{"compound": "HgCdPb3", "space_group": "I4mm", "method": "GGA-PBEsol", "ω_log [meV]": 4.1, "defect-free London length λL [nm]": 39, "intrinsic coherence length ξ0 [nm]": 184, "superconducting gap variation over the Fermi surface [%]": 29, "twice the first moment of the Eliashberg function α²F(ω) [meV²]": 36, "thermodynamic critical magnetic field at 0 K [mT]": 32}
{"compound": "LaRh₆Si₄", "space_group": "P6̄m2, No. 187", "method": "GGA-PBEsol", "ω_log [meV]": 21.4, "twice the first moment of the Eliashberg function α²F(ω) [meV²]": 144}